Calculated properties

H interstitial (H_i) near the interface, o-Hf0.5Zr0.5O2(100) on a-Al2O3, amorphous Al2O3 layer, 5.4 Å away from interface 2, bonded to 1 oxygen when the charge is +1 and to 2 aluminum when it is -1; r2SCAN (remark: one site in one model; one charge is only metastable; the same calculation in HSE06 missed its lab check); Et − EV (+1/0, o-Hf0.5Zr0.5O2) 4.64 eV
the aqueous cleavage of the Hf-O bond of Hf(OH)3-OHf(OH)3 (a cluster model of HfO2) by H2O2 (keeping its O-O bond), 3 further explicit waters, etchant at 1 mol/L, a path on which the metal first binds the new group; r2SCAN-D4/SMD//B3LYP-D4 (remark: this method missed its lab check; the change with temperature is unreliable; the metal has fewer neighbors than in many solids, so may react far more easily than its film; the metal may hold too few waters; ωB97M-V's barriers on metals are below measured ones; forms with a further bridge, which can be much lower, were left out); log10 k (Eyring, per bond, k in s⁻¹, 80 °C, 1 M etchant) 5.2